Task: estimate the GGA-PBEsol result for the (100) surface plane of WMo2O6 in #136 (film 4.9 angstroms in thickness).
Answer: γ_surf 1.68 J m⁻²

Task: estimate the BEEF-vdW result for the (10-11) surface plane of hcp silver (film 8.8 angstroms in thickness) (remark: doubtful: it includes the strain energy of another functional's geometry).
Answer: γ_surf 0.77 J m⁻²
When Ag (Fm-3m) is measured, the mean surface energy is 1.14 J/m² (crystal-vapor).

Task: estimate the LDA result for the (110) surface plane of W2MoCo3 in #25 (film 6.4 angstroms in thickness) (remark: doubtful: it includes the strain energy of another functional's geometry).
Answer: γ_surf 2.98 J m⁻²

Task: estimate the r2SCAN+D3(BJ)-ATM result for the (001) surface plane of LaRhGe2 in #63 (film 8.7 angstroms in thickness).
Answer: γ_surf 1.29 J m⁻²